Simulation summary

r²SCAN+rVV10 run on isolated Zn adatom on Cu(100) finished: distance to the nearest Cu atom (at its lowest site) = 2.45 Å, height above the clean surface's outermost atom (at its lowest site) = 1.69 Å, Bader charge (at its lowest site) = 0.13 e, magnitude of its Hirshfeld spin moment (at its lowest site) = 0.00 μB